Crystal; Space group; System; Theory; Result; observed
monoclinic FeMgMo2O8; C2/m; -; r2SCAN+U; "mass per unit volume 4.34 g/cm³; energy relative to competing phases 14 meV atom⁻¹"; -
InVMoO7; R3; -; r2SCAN; "mass per unit volume 3.27 g/cm³; energy relative to competing phases 14 meV atom⁻¹; cohesive energy per atom 5.44 eV per atom"; -
rhombohedral AlHO2; R3m; spin polarization neglected; PBE; "mass per unit volume 3.07 g/cm³; cohesive energy per atom 5.26 eV per atom"; AlHO2 (orthorhombic): density 3.44 g/cm³
rhombohedral BPtTe3; R-3; -; HSE06+D3; "mass per unit volume 9.17 g/cm³; energy relative to competing phases 43 meV atom⁻¹"; -